DFT-HSE06 run on rutile SnO2 (P42/mnm), tin-site indium (InSn), charge +1, spin 1, about C2v symmetry, nucleus: Sn with 6 O at 2.01 to 2.18 Å, 2.18 Å from the atom with the most spin, mean of 2 alike (remark: the isotropic part lacks core polarization) finished: isotropic ¹¹⁹Sn hyperfine coupling a = 54.6 MHz, axial ¹¹⁹Sn hyperfine coupling b (A∥ = a + 2b) = 2.79 MHz